DFT results

Compound & Symmetry & Functional & Computed band gap [eV] \\
\hline
monoclinic Sr₂P₂S₆ & P2₁/c & DD-r2SCANH with spin-orbit coupling & 4.96 \\
hexagonal Bi₃Zr₂Ca₃ & P6₃/mcm & DFT-HSE06 & 0.00 \\